DFT results

Ga$_{2}$Ni$_{3}$As (space group Pnma); DFT-r2SCAN; calculated band gap 0.00 eV
GaIrMn$_{4}$ (space group Amm2); DFT-r2SCAN; density 9.50 g/cm³; energy above competing phases 5 meV/atom; cohesive energy 4.13 eV/atom; states at Fermi level 0.55 per eV per atom
Sr2CaAlWN5 (space group P-1); DFT-r2SCAN; density 5.11 g/cm³; cohesive energy 5.35 eV/atom
OsLaCl (space group P$\bar{3}$m1); r²SCAN+rVV10; net magnetic moment 0.00 μB per atom
GaFe$_{3}$O$_{6}$ (space group R3); DFT-HSE06; calculated band gap 3.35 eV
MgZnBe4N4 (space group P2/m); DFT-r2SCAN; net magnetic moment 0.00 μB per atom
MnHf$_{8}$B$_{18}$ (space group R$\bar{3}$m), double counting: fixed, bands: r2scan, kelvin: 600; r²SCAN+DMFT at 600 K with a fixed double counting; magnetic ions' share of the states at the poorer edge of the gap by DMFT, taken as 0 if there is no gap or a wide band sets it 0.00 %
siderotil (FeSO$_{4}$·5H$_{2}$O); r²SCAN+rVV10; density 2.28 g/cm³; energy above competing phases 8 meV/atom; cohesive energy 3.92 eV/atom [experiment: density 2.2 g/cm³ (triclinic)]